compound	case	functional	remark	initial-state O 1s binding-energy shift (relative to its element's mean in the defect-free film) [eV]	initial-state O 1s binding-energy shift (relative to the same atom without the defect) [eV]
low-density non-crystalline InGaZnO4 (mass density 4.75 g/cm³)	O atom (neighbours Ga at 1.78 Å (which has 4 O), Ga at 1.79 Å (3 O); 2.83 Å from the defect) at interstitial H (charge -1; as H on metal; nearest metals Ga at 1.6 Å, Ga at 3.3 Å, Zn at 3.5 Å, Zn at 3.5 Å and Ga at 3.6 Å)	r2SCAN meta-GGA	not checked against measurements; a learned potential made the glass; usually not the lowest form at this charge; includes a lasting rearrangement of the glass; without the cell's charged background, about 0.2 eV higher per unit of positive charge; with the core hole its sign may differ	-1.53	-0.86